CaIrGa in Pnma, no. 62 by PBE -> volume 20 Å³ per atom
V2IrB2 in Cmmm, no. 65 by r2SCAN -> volume 10 Å³ per atom